Na6MgCd8Al8P16 (P1) was studied in an optimally tuned hybrid with spin-orbit coupling, where its computed band gap equals 2.35 eV.
ordered Mg0.5Zn0.5O (Fd-3m) was studied in r2SCAN meta-GGA, where its computed band gap equals 3.49 eV. Measurements on Mg0.5Zn0.5O (alloy) find a band gap of 4.5 eV (film).
Ga4As2O9 (Cccm) was studied in HSE06 hybrid DFT, where its computed band gap equals 4.01 eV.
La2Co (Pnma) was studied in r2SCAN meta-GGA, where its computed band gap equals 0.00 eV.
Ba3Cr4P4 (I4/mmm) was studied in HSE06 hybrid DFT, where its computed band gap equals 0.00 eV.
Within HSE06 hybrid DFT, Rb5Ce2GdS8 (C2/m) is found to have a computed band gap of 2.32 eV.
GeSi17C18 (Pm) was studied in HSE06+D3, where its computed band gap equals 3.10 eV.
Na2Ba4Ca3MgB6N12 (C2/m) was studied in HSE06 hybrid DFT, where its computed band gap equals 3.50 eV.
CaPd3S4 (Pm-3n) was studied in HSE06 hybrid DFT, where its computed band gap equals 0.00 eV.
Within HSE06 hybrid DFT, La4Ga2O9 (P21/c) is found to have a computed band gap of 5.37 eV.
Be13C5N2 (P4/mmm) was studied in HSE06 hybrid DFT, where its computed band gap equals 2.39 eV.
Within HSE06 hybrid DFT, Li47TcO23N (Pm) is found to have a computed band gap of 2.78 eV.